Calculated properties

1. NiMn in Imma: DFT (r2SCAN) net magnetization 0.00 μB/atom
2. NaSiBO4 in Pca2_1: DFT (r2SCAN) net magnetization 0.00 μB/atom
3. InFe2NiTe3 in C2/m: DFT (r2SCAN) net magnetization 0.00 μB/atom
4. Ba13B66 in P4/mmm: r²SCAN+rVV10 net magnetization 0.00 μB/atom
5. Mg2CaTe3 in Pnnm: r²SCAN+rVV10 net magnetization 0.00 μB/atom
6. Zr5U4C9 in I4/mmm: DFT (r2SCAN) (remark: the magnetic order is undecided) net magnetization 0.11 μB/atom
7. ThTl2Te3 in Fddd: r²SCAN+rVV10 net magnetization 0.00 μB/atom
8. Ta2AgO6 in Pbcn: DFT (r2SCAN) net magnetization 0.00 μB/atom